With r2SCAN+rVV10, we obtain for C8H7Co2O6P (Cc, #9) a pressure derivative of the band gap of -44.2 meV/GPa, a theoretical volume deformation potential of the band gap aV of 1.02 eV, a theoretical direct band gap deformation potential ∂Eg,dir/∂ln V of 0.63 eV, a log-log slope of magnetic moment versus volume of 0.01 and a modulus of hydrostatic compression of 23.0 GPa.